First-principles data

PBE0-D4//rev-vdW-DF2 predicts that solid C9H18N3O6Sb (SMILES CN(C)C(=O)[O][Sb]([O]C(=O)N(C)C)[O]C(=O)N(C)C) (molecular crystal, space group P21/c, 4 formula units per primitive cell) (remark: the same calculation in rev-vdW-DF2 missed its lab check on differences between like compounds; melting and decomposition are ignored) has a common logarithm of the equilibrium vapor pressure in Pa at 25 °C of -4.1, a common logarithm of the equilibrium vapor pressure in Pa at 125 °C of 1.6, a common logarithm of the equilibrium vapor pressure in Pa at 175 °C of 3.5, a common logarithm of the equilibrium vapor pressure in Pa at 225 °C of 4.9 and a temperature for a sublimation pressure of 1 Torr of 411 K. r2SCAN-D4//rev-vdW-DF2 predicts that solid Ba(C5Me5)2(thf)2 (molecular crystal, space group C2/c, 4 formula units per primitive cell) (remark: the same calculation in rev-vdW-DF2 missed its lab check on differences between like compounds; melting and decomposition are ignored; this method overstates metal-organics' vapor pressures, on average over tenfold) has a common logarithm of the equilibrium vapor pressure in Pa at 25 °C of -8.7, a common logarithm of the equilibrium vapor pressure in Pa at 200 °C of 1.9, a common logarithm of the equilibrium vapor pressure in Pa at 250 °C of 3.6, a common logarithm of the equilibrium vapor pressure in Pa at 300 °C of 5.0 and a temperature for a sublimation pressure of 1 Torr of 479 K. PBE0-D4//rev-vdW-DF2 gives solid Cr(C10H12O2)(CO)3 (C10H12O2 has SMILES CC1(c2ccccc2)OCCO1) (molecular crystal, space group P-1, 2 formula units per primitive cell) (remark: the same calculation in rev-vdW-DF2 missed its lab check on differences between like compounds; melting and decomposition are ignored; this method overstates metal-organics' vapor pressures, on average over tenfold) a common logarithm of the equilibrium vapor pressure in Pa at 25 °C of -1.2, a common logarithm of the equilibrium vapor pressure in Pa at 75 °C of 1.4, a common logarithm of the equilibrium vapor pressure in Pa at 125 °C of 3.4, a common logarithm of the equilibrium vapor pressure in Pa at 175 °C of 4.9 and a temperature for a sublimation pressure of 1 Torr of 365 K. PBE0-D4//rev-vdW-DF2 predicts that solid Pb(C6H12NS2)2 (C6H12NS2 has SMILES CCN(C(=S)[S-])C(C)C) (molecular crystal, space group C2/c, 2 formula units per primitive cell) (remark: the same calculation in rev-vdW-DF2 missed its lab check on differences between like compounds; melting and decomposition are ignored; this method overstates metal-organics' vapor pressures, on average over tenfold; a very soft mode may overstate the entropy and pressure) has a common logarithm of the equilibrium vapor pressure in Pa at 25 °C of -9.3, a common logarithm of the equilibrium vapor pressure in Pa at 225 °C of 1.8, a common logarithm of the equilibrium vapor pressure in Pa at 275 °C of 3.3, a common logarithm of the equilibrium vapor pressure in Pa at 325 °C of 4.5 and a temperature for a sublimation pressure of 1 Torr of 507 K. rev-vdW-DF2 predicts that solid Au(C9H18N2)(hmds) (C9H18N2 has SMILES CC(C)N1[C-]=[N+](C(C)C)CC1) (molecular crystal, space group C2/c, 2 formula units per primitive cell) (remark: this method missed its lab check on differences between like compounds; melting and decomposition are ignored; this method overstates metal-organics' vapor pressures, on average over tenfold; this functional's sublimation energies depend on the pseudopotentials) has a common logarithm of the equilibrium vapor pressure in Pa at 25 °C of -6.1, a common logarithm of the equilibrium vapor pressure in Pa at 125 °C of 0.2, a common logarithm of the equilibrium vapor pressure in Pa at 175 °C of 2.3, a common logarithm of the equilibrium vapor pressure in Pa at 225 °C of 4.0 and a temperature for a sublimation pressure of 1 Torr of 443 K. PBE0-D4//rev-vdW-DF2 gives solid B3S3Br3 (SMILES BrB1SB(Br)SB(Br)S1) (molecular crystal, space group P21/c, 4 formula units per primitive cell) (remark: the same calculation in rev-vdW-DF2 missed its lab check on differences between like compounds; melting and decomposition are ignored) a common logarithm of the equilibrium vapor pressure in Pa at 25 °C of -2.3, a common logarithm of the equilibrium vapor pressure in Pa at 50 °C of -0.9, a common logarithm of the equilibrium vapor pressure in Pa at 100 °C of 1.2, a common logarithm of the equilibrium vapor pressure in Pa at 150 °C of 2.7 and a temperature for a sublimation pressure of 1 Torr of 402 K. r2SCAN+rVV10//rev-vdW-DF2 predicts that solid Y(thd)3(bipy) (molecular crystal, space group P-1, 2 formula units per primitive cell, hypothetical packing copied from the Dy analogue) (remark: the same calculation in rev-vdW-DF2 missed its lab check on differences between like compounds; melting and decomposition are ignored) has a common logarithm of the equilibrium vapor pressure in Pa at 25 °C of -14.0, a common logarithm of the equilibrium vapor pressure in Pa at 175 °C of -1.7, a common logarithm of the equilibrium vapor pressure in Pa at 225 °C of 0.7, a common logarithm of the equilibrium vapor pressure in Pa at 275 °C of 2.7 and a temperature for a sublimation pressure of 1 Torr of 532 K. PBE0-D4//rev-vdW-DF2 gives solid Hf2(C8H14NO2)2(OiPr)6 (C8H14NO2 has SMILES COCCN=C(C)C=C(C)[O-]) (molecular crystal, space group P-1, 1 formula unit per primitive cell, hypothetical packing copied from the Zr analogue) (remark: the same calculation in rev-vdW-DF2 missed its lab check on differences between like compounds; melting and decomposition are ignored; this method overstates metal-organics' vapor pressures, on average over tenfold) a common logarithm of the equilibrium vapor pressure in Pa at 25 °C of -3.5, a common logarithm of the equilibrium vapor pressure in Pa at 125 °C of 2.9, a common logarithm of the equilibrium vapor pressure in Pa at 175 °C of 5.0, a common logarithm of the equilibrium vapor pressure in Pa at 225 °C of 6.6 and a temperature for a sublimation pressure of 1 Torr of 383 K. PBE0-D4//rev-vdW-DF2 gives solid Mg2(C8H11N2)2(tBu)2 (C8H11N2 has SMILES CC(C)N=Cc1ccc[n-]1) (molecular crystal, space group P-1, 1 formula unit per primitive cell) (remark: the same calculation in rev-vdW-DF2 missed its lab check on differences between like compounds; melting and decomposition are ignored; this method overstates metal-organics' vapor pressures, on average over tenfold) a common logarithm of the equilibrium vapor pressure in Pa at 25 °C of -4.3, a common logarithm of the equilibrium vapor pressure in Pa at 125 °C of 1.6, a common logarithm of the equilibrium vapor pressure in Pa at 175 °C of 3.6, a common logarithm of the equilibrium vapor pressure in Pa at 225 °C of 5.2 and a temperature for a sublimation pressure of 1 Torr of 410 K. r2SCAN-D4//rev-vdW-DF2 predicts that solid Pt2(CO)2Cl4 (molecular crystal, space group P42/m, 2 formula units per primitive cell) (remark: the same calculation in rev-vdW-DF2 missed its lab check on differences between like compounds; melting and decomposition are ignored; this method overstates metal-organics' vapor pressures, on average over tenfold) has a common logarithm of the equilibrium vapor pressure in Pa at -25 °C of 0.5, a common logarithm of the equilibrium vapor pressure in Pa at 25 °C of 3.1, a common logarithm of the equilibrium vapor pressure in Pa at 75 °C of 5.0 and a temperature for a sublimation pressure of 1 Torr of 277 K. PBE0-D4//rev-vdW-DF2 gives solid C3H9BF3P (SMILES C[P+](C)(C)[B-](F)(F)F) (molecular crystal, space group P21/m, 2 formula units per primitive cell) (remark: the same calculation in rev-vdW-DF2 missed its lab check on differences between like compounds; melting and decomposition are ignored) a common logarithm of the equilibrium vapor pressure in Pa at 25 °C of 0.2, a common logarithm of the equilibrium vapor pressure in Pa at 50 °C of 1.4, a common logarithm of the equilibrium vapor pressure in Pa at 100 °C of 3.3, a common logarithm of the equilibrium vapor pressure in Pa at 150 °C of 4.7 and a temperature for a sublimation pressure of 1 Torr of 340 K. rev-vdW-DF2 predicts that solid Fe2(C4H14NSi2)4 (C4H14NSi2 has SMILES C[SiH](C)[N-][SiH](C)C) (molecular crystal, space group P-1, 1 formula unit per primitive cell) (remark: this method missed its lab check on differences between like compounds; melting and decomposition are ignored; this method overstates metal-organics' vapor pressures, on average over tenfold; the crystal's bond lengths may be wrong, to judge by measurements; this functional's sublimation energies depend on the pseudopotentials) has a common logarithm of the equilibrium vapor pressure in Pa at 25 °C of -9.0, a common logarithm of the equilibrium vapor pressure in Pa at 150 °C of -0.4, a common logarithm of the equilibrium vapor pressure in Pa at 200 °C of 1.7, a common logarithm of the equilibrium vapor pressure in Pa at 250 °C of 3.5 and a temperature for a sublimation pressure of 1 Torr of 484 K.